First-principles data

When Cu3Li2Ni3 [No. 69] is calculated with HSE06 (remark: doubtful: the cell and its end members may not have kept one structure), the formation energy referenced to the Pm-3m phases of LiCu3 and LiNi3 is 74.37 meV/atom.